When a Zn atom (with a share of the trapped electrons; neighbours O at 1.93 and 2.00 Å; nearest metal Zn at 2.55 Å; 1.6 Å from the defect) at an O vacancy holding one H (charge -1; as H on metal; the missing O was bonded to 4 Zn; nearest metals Zn at 1.6 Å, Zn at 1.6 Å, Zn at 1.8 Å, Zn at 2.1 Å and Zn at 3.3 Å) in amorphous In-Zn oxide (In:Zn = 1:2) is calculated with HSE06 on r2SCAN geometries (remark: such values missed their lab check; a learned potential made the glass; it may ionize in a larger cell; metals trap two of the electrons, and in HSE06 such forms are almost never as stable as charge +1), the C_Q (e²qQ/h) of ⁶⁷Zn is 38.0 MHz and the asymmetry parameter of the nuclear quadrupole interaction is 0.35.
We ran DFT (r2SCAN) on a Zn atom (bonded to 4 O at 1.96 to 2.12 Å) (the lower in coupling of 2 such) in amorphous Ga-Zn oxide (Ga:Zn = 1:5) (defect-free, quenched sample 4) (remark: such values missed their lab check; a learned potential made the glass) and found that its C_Q (e²qQ/h) of ⁶⁷Zn is 21.9 MHz and its asymmetry parameter of the nuclear quadrupole interaction is 0.85.
We ran HSE06 on r2SCAN geometries on a Zn atom (bonded to 4 O; 3.82 Å from the defect) at an O vacancy with one H 2.3 Å away (charge -1; as H on metal; the missing O was bonded to 2 Ga and 1 Zn; the metals nearest to the vacant site are Zn at 1.2 Å, Ga at 1.7 Å, Ga at 2.5 Å, Ga at 3.0 Å and Ga at 3.1 Å) in amorphous Ga-Zn oxide (Ga:Zn = 2:1) (remark: such values missed their lab check; a learned potential made the glass; metals trap two of the electrons) and found that its C_Q (e²qQ/h) of ⁶⁷Zn is 17.6 MHz.
We ran LAK on r2SCAN geometries on a Zn atom (neighbours O at 1.96, 1.98, 2.14 and 2.37 Å; H at 1.61 Å; nearest metal Ga at 2.65 Å; 1.61 Å from the defect) at an O vacancy holding one H (charge -1; as H on metal; the missing O was bonded to 2 In, 1 Ga and 1 Zn; nearest metals In at 1.8 Å, In at 2.2 Å, Ga at 2.4 Å, Zn at 2.8 Å and Zn at 3.4 Å) in amorphous In-Ga-Zn oxide (In:Ga:Zn = 2:1:3) (remark: such values missed their lab check; a learned potential made the glass; it may ionize in a larger cell; metals trap two of the electrons, and in HSE06 such forms are almost never as stable as charge +1; includes a lasting rearrangement of the glass) and found that its C_Q (e²qQ/h) of ⁶⁷Zn is 34.8 MHz and its asymmetry parameter of the nuclear quadrupole interaction is 0.15.
When a Zn atom (bonded to 4 O; 3.40 Å from the defect) at an O vacancy (charge +2; the missing O was bonded to 2 Ga and 1 Zn; nearest metals Zn at 1.8 Å, Ga at 2.0 Å, Ga at 2.4 Å, Ga at 3.0 Å and Zn at 3.2 Å) in a-Ga-Zn-O (cation ratio Ga:Zn = 1:1) is calculated with LAK on r2SCAN geometries (remark: such values missed their lab check; a learned potential made the glass), the C_Q (e²qQ/h) of ⁶⁷Zn is 23.2 MHz.